Calculated properties

formula, space group, system, functional, inertial (conductivity) effective mass at 300 K with 10²⁰ electrons/cm³ [m₀], maximum n-type power factor at 300 K (τ = 10 fs) [μW/(cm K²)], best-axis power factor S²σ at optimal electron doping at 300 K for a relaxation time of 10 fs [μW/(cm K²)], p-type conductivity mass at 300 K and a doping level of 10²⁰ cm⁻³ [m₀], "p-type PF_max (300 K, τ = 10 fs) [μW/(cm K²)]", "(S²σ)_max for hole doping along the highest-PF axis (CRTA, τ = 10 fs, T = 300 K) [μW/(cm K²)]"
thallium thorium telluride Tl2ThTe3, C2/m, "temperature: 300, doping: 20", r²SCAN with spin-orbit coupling, 1.38, 13.1, 17.3, 0.51, 2.4, 18.9
RhAs2, P21/c, "temperature: 300, doping: 20", r²SCAN with spin-orbit coupling, 0.55, 41.0, 56.7, 0.47, 20.7, 23.9
orthorhombic barium disilicide, -, "temperature: 300, doping: 20", r²SCAN with spin-orbit coupling, 0.83, 14.6, 25.9, 0.80, 5.9, 13.6